Calculated properties

SnRh in #198 by PBEsol + spin-orbit coupling → median phonon energy weighted by contribution to the resistivity at 77 K 13 meV
PdNb₂Se₂S₄ in #12 by r2SCAN + spin-orbit coupling (remark: The undoped crystal's own electrons and holes change the coefficient by 10 μV/K or more up to 10²¹ per cm³ at 300 K, up to 10²¹ at 600 K and up to 10²¹ at 900 K, and the second set's often at heavier doping and lower temperature too. Those values, of which some even have their sign reversed, hang on the overlap, and on giving electrons and holes the same relaxation time. r2SCAN can close a real gap) → intrinsic carrier concentration at 300 K 7.5e+20 cm⁻³, intrinsic carrier concentration at 600 K 7.6e+20 cm⁻³, intrinsic carrier concentration at 900 K 8e+20 cm⁻³
Ti₃HfN₄ in #221 by r2SCAN (remark: without LO-TO splitting) → highest-frequency Γ mode without LO–TO splitting 625 1/cm
RbLiN₂H₄ in #62 by HSE06 → ε∞ 2.70, index of refraction (n) 1.64, birefringence 0.029, R (below Eg) 0.059, electronic contribution to the polarizability 7.08 Å³ per formula unit
LaKO₂ in #166 by HSE06 → ε∞ 3.30, index of refraction (n) 1.82, birefringence 0.171, R (below Eg) 0.084, electronic contribution to the polarizability 7.70 Å³ per formula unit
YVO2(SeO3)2 in Aem2 by r2SCAN → refractive index na (E ∥ a) 2.028, refractive index for light polarized along the b axis 2.478, n (E ∥ c) 1.926
tetragonal molybdenum digermanide by r2SCAN → vibrational free energy F_vib at T = 50 K 35 meV atom⁻¹, vibrational free energy F_vib at T = 100 K 33 meV atom⁻¹, vibrational free energy F_vib at T = 200 K 18 meV atom⁻¹, vibrational free energy F_vib at T = 298 K -7 meV atom⁻¹, vibrational free energy F_vib at T = 600 K -127 meV atom⁻¹, vibrational free energy F_vib at T = 1000 K -345 meV atom⁻¹
Bi₂Pd₄Zr₃Sb₂ in #121, conduction electrons by r2SCAN + spin-orbit coupling (remark: The undoped crystal's own electrons and holes change the coefficient by 10 μV/K or more up to 10¹⁸ per cm³ at 600 K and up to 10¹⁹ at 900 K, and the second set's often at heavier doping and lower temperature too. Those values hang on the gap, and on giving electrons and holes the same relaxation time. HSE06 gives these bands a gap of 0.78 eV) → (S²σ/τ)_max at T = 300 K 13 ×10¹⁰ W/(m K² s), (S²σ/τ)_max at T = 600 K 38 ×10¹⁰ W/(m K² s), (S²σ/τ)_max at T = 900 K 62 ×10¹⁰ W/(m K² s)
SrLaGaO₄ (strontium lanthanum gallate) in #107, at 300 K by r2SCAN → percentage ratio of third-order to harmonic forces under classical thermal sampling 13, Γ_4ph as a percentage of Γ_total for heat-carrying phonons 17, percent of lattice heat conduction due to interband phonon tunneling 11
Bi₄Mg₅Ca in #164 by r2SCAN + spin-orbit coupling (remark: The undoped crystal's own electrons and holes change the coefficient by 10 μV/K or more up to 10¹⁹ per cm³ at 300 K, up to 10²⁰ at 600 K and up to 10²⁰ at 900 K, and the second set's often at heavier doping and lower temperature too. Those values, of which some even have their sign reversed, hang on the gap, and on giving electrons and holes the same relaxation time. r2SCAN usually makes a gap too narrow. HSE06 gives these bands no gap) → intrinsic carrier concentration at 300 K 5.3e+18 cm⁻³, intrinsic carrier concentration at 600 K 2.3e+19 cm⁻³, intrinsic carrier concentration at 900 K 5.1e+19 cm⁻³
Mn₃Sr₄O₈Cl₂ in #139, at 300 K by r2SCAN+U+rVV10 → v_median of heat carriers along the axis of smallest κ 1.9 km/s, median τph (heat carriers, lowest-κ direction) 11 ps
Cr₆ScGe₆ in #38 by r2SCAN → average linear thermal expansion coefficient at 300 K 18.2 ×10⁻⁶ K⁻¹, mean linear CTE at 300 K (full QHA) 20.0 ×10⁻⁶ K⁻¹, Grüneisen parameter γ at 300 K 1.77, (∂P/∂T)_V at 300 K 4.5 MPa/K, zero-point lattice expansion ΔV/V 0.75 % of volume, 300 K volume 15.50 Å^3/atom